Computed values

r²SCAN run on interstitial O at the Σ5 (310)[001] symmetric tilt grain boundary in CsCl-type NiAl, 1.29 solute atoms per nm² finished: shortest O-Al distance = 1.78 Å, expansion normal to the boundary, relative to the clean one = 0.07 Å
r²SCAN run on interstitial O at the Σ5 (310)[001] symmetric tilt grain boundary in L12 Al3Sc, 0.95 solute atoms per nm² finished: shortest O-Al distance = 1.80 Å, shortest O-Sc distance = 2.05 Å, expansion normal to the boundary, relative to the clean one = 0.04 Å
r²SCAN run on TiAlN2 in I41/amd, O trapped at a vacancy of Al, O next to 2 Al and 3 Ti and 1 N, host N displaced off the lattice sites finished: shortest O-Al distance = 1.83 Å, shortest O-Ti distance = 2.14 Å, shortest O-N distance = 2.34 Å, distance of O from the nearest ideal N site (a vacated one) = 0.36 Å, distance of O from the nearest vacated Al site = 2.4 Å
r²SCAN run on aluminum (Al) in No. 225, defect pair of interstitial oxygen and off-center fluorine substituting for aluminum, 108-site supercell, 2.66 Å apart, sharing 1 host neighbour, F beside 3 Al, O beside 4 Al finished: shortest O-Al distance = 1.85 Å
r²SCAN run on Al3Ru2 in No. 139, O interstitial defect, another low site, O next to 2 Al and 4 Ru, 1.54 Å from the nearest ideal Al site finished: shortest O-Al distance = 1.84 Å, shortest O-Ru distance = 2.20 Å
r²SCAN run on TiAl in P4/mmm, O migration by the interstitial mechanism, at the highest saddle for diffusion within the (001) plane, O next to 4 Al and 2 Ti (remark: run without spin, though r2SCAN would give the crystal moments) finished: shortest O-Al distance = 1.89 Å, shortest O-Ti distance = 2.04 Å, distance of O from the nearest ideal Al site = 1.71 Å, length of O's hop = 1.99 Å
r²SCAN run on rhodium aluminide (RhAl) in No. 221, O bound to the Al vacancy, O next to 4 Al and 1 Rh, one Rh atom moved from its own site to a site of Al finished: shortest O-Al distance = 1.95 Å, shortest O-Rh distance = 2.11 Å, distance of O from the nearest ideal Rh site (a vacated one) = 1.15 Å
r²SCAN run on Al3Ni2 in No. 164, diffusion of interstitial O, at the highest saddle for diffusion within the (001) plane, O next to 2 Al and 1 Ni finished: shortest O-Al distance = 1.75 Å, shortest O-Ni distance = 1.93 Å, distance of O from the nearest ideal Al site = 1.55 Å, length of O's hop = 1.19 Å
r²SCAN run on interstitial O at the (211) twin boundary in θ-CuAl2, 2.71 solute atoms per nm² (remark: may include another fault beside the boundary) finished: shortest O-Al distance = 1.84 Å, expansion normal to the boundary, relative to the clean one = 0.07 Å
r²SCAN run on platinum dialuminide (PtAl2) in No. 225, diffusion of interstitial O, at the highest saddle for diffusion in three dimensions, O next to 3 Al and 1 Pt finished: shortest O-Al distance = 1.78 Å, shortest O-Pt distance = 2.21 Å, distance of O from the nearest ideal Al site = 1.42 Å, length of O's hop = 1.03 Å